Simulation summary

r2SCAN meta-GGA predicts that AlGaBeSe$_{4}$ [I$\bar{4}$] has a first-neighbor distance r(Be–Se) of 2.25 Å, a first-neighbor distance r(Al–Se) of 2.40 Å and a first-neighbor distance r(Ga–Se) of 2.42 Å.